Simulation summary

Formula  Space group  System  expt.  Theory  Remark  Result
tetragonal NbAs2  I4/mmm, #139  titanium atom occupying a niobium lattice site, Ti doping level: 20%  -  GGA-PBE  -  electronic density of states near the Fermi level (within about 0.4 eV) 0.504 states/eV per atom
rhombohedral LiNaClBr  R3m, #160  neutral missing bromine atom, cell size N_atoms = 28  -  AM05  -  net spin magnetic moment per cell 1.001 μB; largest local magnetic moment (spin contribution) 0.020 μB
hexagonal SiSb2O7  P63/m, #176  -  -  GGA-PBE  -  formation energy from the elements -1.50 eV atom⁻¹
WRuO4  Cmmm  (100) surface, 3.4 Å film  -  PW91  -  work function φ 6.02 eV
2H-GaP (11-20)  -  9.7 Å thin film  GaP (cubic, F-43m): electron affinity = 3.8 eV  MS2  -  EA 3.85 eV
tetragonal SnPb3SeTe3 (110)  P4/mmm, #123  12.9 Å thin film  -  GGA-PBE  -  ionization energy 4.29 eV
monoclinic Cr3Ti3S  Cm, #8  -  -  DFT-LDA  -  a-axis length 4.842 Å; length of lattice vector b 7.631 Å; c-axis length 4.991 Å; density 5.980 g/cm³; mean nearest-neighbor separation 2.275 Å; ∠(a, c) of the conventional cell 92.86 degrees
Ta2O5  Cmmm  (110) surface, 11.1 Å film  -  GGA-PBE  doubtful: it includes the strain energy of another functional's geometry  specific surface energy 0.54 J/m2
orthorhombic Al3Hf4  Cmmm, #65  zinc atom occupying an aluminum lattice site, 1 in every 12 substituted  -  MACE-MPA-0 (machine-learned potential)  -  substitution energy E_sub 0.38 eV
trigonal CuNiCo  P3m1, #156  -  -  GGA-PBEsol  -  electronic density of states near the Fermi level (within about 0.2 eV) 1.046 states/eV per atom; mean Fermi speed 3.064 10⁵ m/s; spin polarisation of the electronic states near the Fermi level -66.84 %; Hill shear modulus 92.91 GPa; VRH-averaged elastic modulus E 242.7 GPa; elastic stiffness coefficient c11 372.3 GPa
GeSiO4  Pmn21  (100) surface, 8.3 Å film  -  PBE+D3(BJ)  doubtful: it includes the strain energy of another functional's geometry  specific surface energy 2.38 J/m2
tetragonal Re2WO9  P4/mmm, #123  -  -  PET-OMat-S (machine-learned potential)  -  Hill shear modulus 127.4 GPa; VRH-averaged elastic modulus E 322.9 GPa; elastic stiffness coefficient c11 603.7 GPa; elastic stiffness coefficient c12 38.93 GPa; elastic stiffness coefficient c13 46.91 GPa; elastic stiffness coefficient c33 607.3 GPa
rhombohedral AlInCdO4  R3m, #160  neutral missing oxygen atom (site 2 of 4), cell size N_atoms = 28  -  HSE06@PBE  -  calculated largest Eg near the Fermi energy 1.417 eV; calculated energy gap between occupied and unoccupied states 0.435 eV
monoclinic Ag2CO3 (001)  P21/m, #11  14.8 Å thin film  -  r2SCAN meta-GGA  -  calculated minimum direct band gap 1.165 eV
rhombohedral SnMgN2  R3m, #160  carbon atom occupying a nitrogen lattice site (next to 3 Mg and 1 Sn), 1 in every 14 substituted  -  PBE+D3  -  calculated energy gap between occupied and unoccupied states 0.000 eV
chalcopyrite MgSnAs2  I-42d  -  -  r2SCAN meta-GGA  -  formation energy from the elements -0.42 eV atom⁻¹